Computed values

According to r2SCAN meta-GGA, a Va_{Si}^{×} center (site 10 of 11) in GeSi11 (space group P3m1) (supercell of 36 atoms) (remark: doubtful) has a net magnetic moment of the simulation cell (spin only) of 0.125 μB and a largest atomic spin magnetic moment of 0.070 μB. At the WC level, a Cd_{Al} center (site 3 of 4) in ScGaAl2N4 (space group Pmm2) (dopant: Cd, 25%) (remark: doubtful) shows a net magnetic moment of the simulation cell (spin only) of 0.185 μB and a largest atomic spin magnetic moment of 0.043 μB. According to DFT-LDA, a Va_{Zn}^{×} center (site 3 of 3) in Cd3Zn3S5Se (space group P3m1) (supercell of 36 atoms) (remark: doubtful: the moment doesn't fit the electron count, so bands are partly filled on this k-mesh) has a net magnetic moment of the simulation cell (spin only) of 1.548 μB and a largest atomic spin magnetic moment of 0.259 μB. According to DFT (PBEsol), a Nb_{Mo} center in MoCoSi (space group F-43m) (1-in-8 replacement) has a net magnetic moment of the simulation cell (spin only) of 3.611 μB and a largest atomic spin magnetic moment of 0.363 μB. According to DFT (PBE), a N_{O} center in stishovite (SiO2) (1-in-16 replacement) has a net magnetic moment of the simulation cell (spin only) of 1 μB and a largest atomic spin magnetic moment of 0.881 μB. At the r²SCANh level, a B_{Si} center (site 2 of 2) in alpha-Si3N4 (space group P31c) (1-in-12 replacement) (remark: doubtful) shows a net magnetic moment of the simulation cell (spin only) of 0.000 μB and a largest atomic spin magnetic moment of 0.178 μB. According to PBEsol+D3, a Va_{Mg}^{×} center in ordered Mg0.5Zn0.5O (space group P4/mmm) ((001)-oriented, in-plane biaxial strain of +3%, supercell size 32 atoms) (remark: doubtful) has a net magnetic moment of the simulation cell (spin only) of 0.321 μB and a largest atomic spin magnetic moment of 0.032 μB. According to DFT (PBEsol), B substituting for Si (site 2 of 2) in GeSi2N4 (space group Cc) (25% B) has a net magnetic moment of the simulation cell (spin only) of 1 μB and a largest atomic spin magnetic moment of 0.082 μB. According to r2SCAN meta-GGA, a Ca_{Sc} center in ScAl3O6 (space group R3) (1-in-4 replacement) has a net magnetic moment of the simulation cell (spin only) of 0.999 μB and a largest atomic spin magnetic moment of 0.131 μB. At the DFT (PBE) level, a C_{N} center (next to 3 Ti) in Ti3Sn3N8 (space group P-6) (dopant: C, 6.25%) shows a net magnetic moment of the simulation cell (spin only) of 1 μB and a largest atomic spin magnetic moment of 0.339 μB. According to DFT (PBEsol), a Va_{Zn}^{×} center (site 4 of 5) in ordered ZnS0.6Se0.4 (space group Cm) (supercell of 30 atoms) (remark: doubtful) has a net magnetic moment of the simulation cell (spin only) of 0.306 μB and a largest atomic spin magnetic moment of 0.037 μB. According to LAK, a Fe_{W} center (next to 6 S) in a sheet of W2MoS4Se2 (dopant: Fe, 25%) has a net magnetic moment of the simulation cell (spin only) of 2 μB and a largest atomic spin magnetic moment of 2.672 μB. At the DFT (PBE) level, an O_{i}^{×} center in calcite-type MnCO3 (supercell of 40 atoms) shows a net magnetic moment of the simulation cell (spin only) of 0.000 μB and a largest atomic spin magnetic moment of 4.173 μB. According to PBEsol+D3(BJ), a neutral Al vacancy (6-fold site) in InGaAl2O6 (space group Cm) (30-atom cell) has a net magnetic moment of the simulation cell (spin only) of 3 μB and a largest atomic spin magnetic moment of 0.621 μB. At the DFT (PBE) level, a Hg_{In} center (site 2 of 2) in In2AlP3 (space group P3m1) (dopant: Hg, 12.5%) (remark: doubtful: the moment doesn't fit the electron count, so bands are partly filled on this k-mesh) shows a net magnetic moment of the simulation cell (spin only) of 0.500 μB and a largest atomic spin magnetic moment of 0.055 μB. According to r2SCAN meta-GGA, a Cl_{O} center (site 2 of 4) in Ca2GeO4 (space group P21/c) (1-in-16 replacement) has a net magnetic moment of the simulation cell (spin only) of 1 μB and a largest atomic spin magnetic moment of 0.295 μB. According to revPBE+D3(BJ), a Va_{As}^{×} center in ordered InP0.5As0.5 (space group P-4m2) (supercell of 32 atoms) (remark: doubtful: the moment doesn't fit the electron count, so bands are partly filled on this k-mesh) has a net magnetic moment of the simulation cell (spin only) of 0.789 μB and a largest atomic spin magnetic moment of 0.097 μB. According to r2SCAN meta-GGA, a neutral As interstitial in In2Ga3As5 (space group P1) (30-atom cell) (remark: doubtful) has a net magnetic moment of the simulation cell (spin only) of 1 μB and a largest atomic spin magnetic moment of 0.295 μB. At the r2SCAN meta-GGA level, a Br_{Te} center in a sheet of MoSTe (1-in-12 replacement) (remark: doubtful) shows a net magnetic moment of the simulation cell (spin only) of 0.500 μB and a largest atomic spin magnetic moment of 0.123 μB. According to r2SCAN meta-GGA, a N_{O} center (site 5 of 7) in Cd2Zn5O7 (space group R3m) (dopant: N, 4.76%) has a net magnetic moment of the simulation cell (spin only) of 1 μB and a largest atomic spin magnetic moment of 0.341 μB. At the DFT (PBEsol) level, an Au_{Ni} center in NiO (space group R-3m) (1-in-14 replacement) shows a net magnetic moment of the simulation cell (spin only) of 1.002 μB and a largest atomic spin magnetic moment of 1.272 μB. At the AM05 level, an Ag_{Mg} center (site 1 of 2) in Mg2SnSiN4 (space group I-4) (1-in-8 replacement) (remark: doubtful) shows a net magnetic moment of the simulation cell (spin only) of 0.109 μB and a largest atomic spin magnetic moment of 0.028 μB. At the r²SCAN+D4 level, a Va_{H}^{×} center in Ca2AsH (space group P4/mmm) (supercell of 32 atoms) shows a net magnetic moment of the simulation cell (spin only) of 1.021 μB and a largest atomic spin magnetic moment of 0.031 μB. According to DFT (PBE), a C_{N} center in ordered Ga0.25Al0.75N (space group P-43m) (1-in-16 replacement) has a net magnetic moment of the simulation cell (spin only) of 1 μB and a largest atomic spin magnetic moment of 0.473 μB.